DFT results

Compound  Space group  System  Functional  Remark  Average carrier speed at the Fermi level [×10⁵ m/s]
monoclinic CoSb2  P21/c  r2SCAN structure, axes b < a < c  LAK  its Fermi surface is small, so slight doping could change this greatly  3.08
dhcp La  -  r²SCAN geometry  DFT-PBEsol  the structure isn't fully relaxed; the lattice has imaginary phonons at 295 K in one or more functionals  3.56
Y₅Ge₃C  P6₃/mcm, #193  r²SCAN geometry  DFT-r2SCAN  -  2.26
Rh₂MoO₆  P4₂/mnm, #136  r²SCAN geometry  LAK  it has a gap, or nearly one, in some functional, so may be no metal  1.61
HfOs₂  P6₃/mmc, #194  r²SCAN geometry  r2SCAN with spin–orbit coupling  -  2.53
Ta2CrB2  P4/mbm  r2SCAN structure  LAK  -  3.57
SrGa₂  P6/mmm, #191  r²SCAN geometry  DFT-PBEsol  -  6.23
TaPt₃  Pmmn, #59  relaxed using the r2SCAN functional, a the shortest axis and b the longest  DFT-HSE06  -  5.67